We ran PET-OMat-S (machine-learned potential) on BiAgS2 (space group I41/amd) and found that its relative energy E_rel (reference: R-3m structure) is 33.90 meV atom⁻¹. When O1-NiO2 (space group P-3m1) is calculated with LDA (VWN) (remark: doubtful: it includes the strain energy of another functional's geometry), the relative energy E_rel (reference: R-3m structure) is -11.04 meV atom⁻¹. When wurtzite GaP is calculated with WC (remark: doubtful: it includes the strain energy of another functional's geometry), the relative energy E_rel (reference: R-3m structure) is -118.8 meV atom⁻¹. We ran AM05 on wurtzite Si0.5Ge0.5 (space group P63mc) (remark: doubtful: it includes the strain energy of another functional's geometry) and found that its relative energy E_rel (reference: R-3m structure) is 15.60 meV atom⁻¹. When 4H-Ag (initial structure: P63/mmc) is calculated with revTPSS (remark: doubtful: it includes the strain energy of another functional's geometry), the relative energy E_rel (reference: R-3m structure) is -1.46 meV atom⁻¹. We ran LDA on ordered Sn0.5Ge0.5 (space group P63mc) (remark: doubtful: it includes the strain energy of another functional's geometry) and found that its relative energy E_rel (reference: R-3m structure) is -65.07 meV atom⁻¹. When ordered In0.5Ga0.5N (space group I-42d) is calculated with PBEsol (remark: doubtful: it includes the strain energy of another functional's geometry), the relative energy E_rel (reference: R-3m structure) is -291.4 meV atom⁻¹. We ran PBEsol on bcc Bi (remark: doubtful: it includes the strain energy of another functional's geometry) and found that its relative energy E_rel (reference: R-3m structure) is 76.69 meV atom⁻¹. When Mg3ZnO4 (space group P4/mmm) is calculated with PBE, the relative energy E_rel (reference: R-3m structure) is -2.38 meV atom⁻¹. We ran EAM (force field) on FeNi3 (space group Pmmn) and found that its relative energy E_rel (reference: R-3m structure) is -27.17 meV atom⁻¹. When SiSn (space group F-43m) is calculated with LDA (remark: doubtful: it includes the strain energy of another functional's geometry), the relative energy E_rel (reference: R-3m structure) is -78.12 meV atom⁻¹. When Ga2Ca (space group P6/mmm) (initial structure: P-3m1) is calculated with LDA (remark: doubtful: it includes the strain energy of another functional's geometry), the relative energy E_rel (reference: R-3m structure) is -168.6 meV atom⁻¹. When ordered Ti0.5Zr0.5O2 (space group I41/a) is calculated with LDA (remark: doubtful: it includes the strain energy of another functional's geometry), the relative energy E_rel (reference: R-3m structure) is -142.7 meV atom⁻¹. When 6H-GeC (initial symmetry P63mc, configuration 2) is calculated with GFN1-xTB (tight binding), the relative energy E_rel (reference: R-3m structure) is 77.44 meV atom⁻¹. We ran PBE on GaSb (space group Pa-3) (remark: doubtful: it includes the strain energy of another functional's geometry) and found that its relative energy E_rel (reference: R-3m structure) is -224.4 meV atom⁻¹. When ordered Hf0.5Zr0.5Se2 (space group P21/c) is calculated with PET-MAD-S 1.6 (machine-learned potential), the relative energy E_rel (reference: R-3m structure) is -217.8 meV atom⁻¹.